Task: estimate the PET-OMat-S (machine-learned potential) result for PbHfS3 in R3c (-1.6% biaxial strain in the (0001) plane).
Answer: total energy per atom referenced to zero strain 4.747 meV per atom and direction-averaged in-plane stress σip (positive for tension) -1.962 GPa

Q: What does r²SCAN give for Ir3Si in I4/mcm (-3% biaxial strain in the (110) plane)?
A: The total energy per atom referenced to zero strain is 48.43 meV per atom and the direction-averaged in-plane stress σip (positive for tension) is -18.97 GPa.

Task: estimate the PET-MAD-S 1.6 (machine-learned potential) result for C1 Ge4 Si7 in P3m1 ((0001)-plane biaxial strain: +0.75%).
Answer: total energy per atom referenced to zero strain 1.303 meV per atom and direction-averaged in-plane stress σip (positive for tension) 1.424 GPa

Task: estimate the GAM result for Pb1 Se5 Sn4 in C2/m ((001)-plane biaxial strain: +2.4%).
Answer: total energy per atom referenced to zero strain 8.028 meV per atom and direction-averaged in-plane stress σip (positive for tension) 1.706 GPa

Task: estimate the PET-OMAD-S (machine-learned potential) result for L12 PdCu3 ([001] axis strained uniaxially by +1%).
Answer: total energy per atom referenced to zero strain 0.330 meV per atom and σ_uniaxial (tensile > 0) 0.881 GPa

Q: What does GFN1-xTB (tight binding) give for ordered In0.5Ga0.25Al0.25N in Amm2 ([100] axis strained uniaxially by -0.5%)?
A: The total energy per atom referenced to zero strain is 0.125 meV per atom and the σ_uniaxial (tensile > 0) is -0.542 GPa.

Task: estimate the MACE-MPA-0 (machine-learned potential) result for gamma-TaNO ((100)-plane biaxial strain: -0.8%).
Answer: total energy per atom referenced to zero strain 1.730 meV per atom and direction-averaged in-plane stress σip (positive for tension) -2.492 GPa

Task: estimate the PET-OMat-S (machine-learned potential) result for Ba5 O14 V5 in P-3m1 ((0001)-plane biaxial strain: +0.5%).
Answer: total energy per atom referenced to zero strain 0.448 meV per atom and direction-averaged in-plane stress σip (positive for tension) 0.922 GPa

Q: What does GGA-PBEsol give for Au3 Pd4 V1 in Fmmm ((001)-plane biaxial strain: -1%) (remark: doubtful)?
A: The total energy per atom referenced to zero strain is 1.872 meV per atom.

Q: What does GGA-PBEsol give for K2SrCd2Te4 in C2/m (-2.4% biaxial strain in the (010) plane, other dimensions held)?
A: The total energy per atom referenced to zero strain is 6.346 meV per atom and the direction-averaged in-plane stress σip (positive for tension) is -1.167 GPa.

Q: What does GGA-PBEsol give for Na2Al2As3 in P21/c (-1.2% biaxial strain in the (010) plane)?
A: The total energy per atom referenced to zero strain is 1.615 meV per atom and the direction-averaged in-plane stress σip (positive for tension) is -0.974 GPa.

Task: estimate the PET-OMAD-S (machine-learned potential) result for Bi1 Pd8 Sn2 in C2/m ([100] axis strained uniaxially by -1.6%).
Answer: total energy per atom referenced to zero strain 1.119 meV per atom and σ_uniaxial (tensile > 0) -1.334 GPa

Q: What does MACE-MPA-0 (machine-learned potential) give for G-phase MnAl12 (+1.5% (001) biaxial strain, out-of-plane dimension fixed)?
A: The total energy per atom referenced to zero strain is 3.760 meV per atom and the direction-averaged in-plane stress σip (positive for tension) is 2.458 GPa.

Task: estimate the SevenNet-l3i5 (machine-learned potential) result for Co1 Ge1 Ni3 Si3 in R3 ((0001)-plane biaxial strain: +1.5%).
Answer: total energy per atom referenced to zero strain 3.102 meV per atom and direction-averaged in-plane stress σip (positive for tension) 2.804 GPa

Task: estimate the r²SCAN result for MgPbSnTe3 in P3m1 (-1.5% uniaxial strain along [0001]).
Answer: total energy per atom referenced to zero strain 1.110 meV per atom and σ_uniaxial (tensile > 0) -0.738 GPa

Task: estimate the GGA-PBEsol result for paramelaconite (Cu4O3) ((110)-plane biaxial strain: -0.8%) (remark: doubtful).
Answer: total energy per atom referenced to zero strain 0.459 meV per atom and direction-averaged in-plane stress σip (positive for tension) -0.782 GPa

Q: What does PET-OMat-S (machine-learned potential) give for NbCo4Pt in F-43m (+1.5% biaxial strain in the (001) plane)?
A: The total energy per atom referenced to zero strain is 5.573 meV per atom and the direction-averaged in-plane stress σip (positive for tension) is 4.609 GPa.

Q: What does GGA-PBEsol give for Fe5 Ni2 Pd1 Pt2 in P4/mmm ((100)-plane biaxial strain: +2.4%) (remark: doubtful)?
A: The total energy per atom referenced to zero strain is 18.20 meV per atom.

Q: What does rMS-RPBEl give for Br4 Rb2 S1 in I4/mmm (strained +4.5% in shear between [100] and [001])?
A: The total energy per atom referenced to zero strain is 0.718 meV per atom and the shear stress is 0.114 GPa.

Q: What does PET-OMat-S (machine-learned potential) give for C2 Fe1 Y2 in C2/m ((001)-plane biaxial strain: -3%)?
A: The total energy per atom referenced to zero strain is 22.17 meV per atom and the direction-averaged in-plane stress σip (positive for tension) is -7.955 GPa.

Task: estimate the PET-OMAD-S (machine-learned potential) result for Hf1 Nb1 Sn1 Ti1 in P4mm ((001)-plane biaxial strain: -0.8%).
Answer: total energy per atom referenced to zero strain 1.399 meV per atom and direction-averaged in-plane stress σip (positive for tension) -1.478 GPa

Task: estimate the DFT-LDA result for Ba1 Co2 Si1 in P6_3/mmc ((0001)-plane biaxial strain: -3.6%) (remark: doubtful).
Answer: total energy per atom referenced to zero strain 39.20 meV per atom and direction-averaged in-plane stress σip (positive for tension) -10.10 GPa

Q: What does HISS give for Al1 Cd4 Hf5 in P4/mmm ((001)-plane biaxial strain: +1.5%) (remark: doubtful)?
A: The total energy per atom referenced to zero strain is 1.855 meV per atom.

Task: estimate the GGA-PBEsol result for Bi1 La1 S1 in P4/nmm ((001)-plane biaxial strain: -1.6%).
Answer: total energy per atom referenced to zero strain 9.173 meV per atom and direction-averaged in-plane stress σip (positive for tension) -3.377 GPa

Q: What does rigid-ion Morse (force field) give for X2-scandium oxyorthosilicate (+1.5% (001) biaxial strain, out-of-plane dimension fixed)?
A: The total energy per atom referenced to zero strain is 5.849 meV per atom and the direction-averaged in-plane stress σip (positive for tension) is 4.935 GPa.

Task: estimate the GAM result for ordered In0.5Al0.5Te in Cm ([100] axis strained uniaxially by +1.5%) (remark: doubtful: it relaxed to a cell whose proportions differ from the given one's by over 8%).
Answer: total energy per atom referenced to zero strain 0.692 meV per atom and σ_uniaxial (tensile > 0) 0.388 GPa

Q: What does MACE-MPA-0 (machine-learned potential) give for Co5 Ir1 in P-62m (strained +3.6% in shear between [1-100] and [0001])?
A: The total energy per atom referenced to zero strain is 3.951 meV per atom and the shear stress is 3.026 GPa.

Task: estimate the r²SCAN result for Sc2HfZr2Co2 in P1 (+2% uniaxial strain along [100]).
Answer: total energy per atom referenced to zero strain 2.549 meV per atom and σ_uniaxial (tensile > 0) 1.918 GPa

Q: What does SevenNet-0 (machine-learned potential) give for PbZrO3 (lead zirconium oxide) in R-3 ([0001] axis strained uniaxially by +1%)?
A: The total energy per atom referenced to zero strain is 0.069 meV per atom and the σ_uniaxial (tensile > 0) is 0.099 GPa.

Q: What does PET-MAD-S 1.6 (machine-learned potential) give for Ir1 La3 Ni2 Pb3 in P-62m ((0001)-plane biaxial strain: -2.25%)?
A: The total energy per atom referenced to zero strain is 8.818 meV per atom and the direction-averaged in-plane stress σip (positive for tension) is -2.571 GPa.

Task: estimate the rVV10 result for C2 F2 O4 Xe1 in C2/m ((100)-plane biaxial strain: -1.5%).
Answer: total energy per atom referenced to zero strain 0.354 meV per atom and direction-averaged in-plane stress σip (positive for tension) -0.220 GPa

Task: estimate the MACE-MPA-0 (machine-learned potential) result for trirutile MgBi2O6 ((001)-plane biaxial strain: +2%).
Answer: total energy per atom referenced to zero strain 5.744 meV per atom and direction-averaged in-plane stress σip (positive for tension) 3.335 GPa